r²SCAN+rVV10 run on Al(111) surface alloy with 25 at.% Pd in the outermost layer (remark: the added element's arrangement is assumed) finished: E_d − E_F (outermost-layer Pd atoms) = -3.28 eV